According to r2SCAN+U, rhombohedral FeAu2RhO4 in R-3m has a net magnetization of 0.00 μ_B/atom.
At the r2SCAN+rVV10 level, orthorhombic Ti3SnO8 in Immm shows a net magnetization of 0.00 μ_B/atom.